[MACE-MPA-0 (machine-learned potential)] B3CV6 (Amm2), fixed Mo6B3C cell: lowest zone-centre optic mode frequency (negative when imaginary) = 96.46 cm⁻¹
[HSE06] Li2CdGeSe2Te2 (Fmm2), +2% biaxial strain in the (010) plane, other dimensions held (remark: without LO-TO splitting): ω_max(Γ) = 323 cm⁻¹